TiSi$_2$ (Cmcm), Mo diffusion via vacancies, substituting for Ti, with an Ti vacancy partner, cell setting a < c < b; optB86b-vdW on r2SCAN geometries (remark: not checked against measurements); solute-vacancy binding energy (positive if they attract): 0.22 eV